Within r2SCAN+rVV10, CuC4N3 [Ima2] is found to have an E_f of 0.43 eV/atom.
Within PBE0, CsPO₂F₂ [Pnma] is found to have an E_f of -2.64 eV/atom.
Within PBE, Sc₂TiB₅ [Cmcm] is found to have an E_f of -0.82 eV/atom.
Hg₂TeCl₂ [P2₁/m] was studied in r2SCAN+rVV10, where its E_f equals -0.60 eV/atom.
Mg16TiAl12 [I-43m] was studied in r²SCAN, where its E_f equals -0.03 eV/atom.
Fe₂MnGa [R3̄m] was studied in r²SCAN, where its E_f equals -0.07 eV/atom.
Within r2SCAN+rVV10, K₂LaBr₅ [Pnma] is found to have an E_f of -2.18 eV/atom.
Within r²SCAN, LaAlGe [P6̄m2] is found to have an E_f of -0.79 eV/atom.
Within r2SCAN+rVV10, RbSrAs [Pnma] is found to have an E_f of -1.00 eV/atom.
Within r2SCAN+rVV10, RbLiTe [P4/nmm] is found to have an E_f of -1.25 eV/atom.
TlAuSe2 [Pmmm] was studied in r²SCAN, where its E_f equals -0.24 eV/atom.
Within r2SCAN+rVV10, TlY₂O₃Cl₃ [P3̄m1] is found to have an E_f of -2.63 eV/atom.
Cd₂GeSe₄ [I4̄] was studied in HSEsol, where its E_f equals -0.55 eV/atom.
TlAl₂AsO₆ [Cmcm] was studied in r2SCAN+rVV10, where its E_f equals -2.27 eV/atom.
KNiPO₄ [Pna2₁] was studied in r2SCAN+U, where its E_f equals -2.18 eV/atom.
wurtzite-derived Mg₂SbN₃ was studied in r²SCAN, where its E_f equals -0.53 eV/atom.
Within HSEsol, CuPS [Cmc21] is found to have an E_f of -0.32 eV/atom.
Within r²SCAN, RbNa₂As [Fm3̄m] is found to have an E_f of -0.47 eV/atom.
Within r2SCAN+U, Mg₂NiF₇ [P1̄] is found to have an E_f of -3.01 eV/atom.
Within PBE, Cs₆Mo₂O₉ [Fm3̄m] (non-spin-polarized) is found to have an E_f of -1.94 eV/atom.
Within PBEsol, Ag2RaGeS4 [I-42m] is found to have an E_f of -0.77 eV/atom.
RhPd₃PtZn₅ [R3m] was studied in r²SCAN, where its E_f equals -0.59 eV/atom.
Within r²SCAN, ReOs₆ [Pnma] is found to have an E_f of -0.05 eV/atom.
Ba₄PbBr₁₀ [Immm] was studied in r2SCAN+rVV10, where its E_f equals -2.22 eV/atom.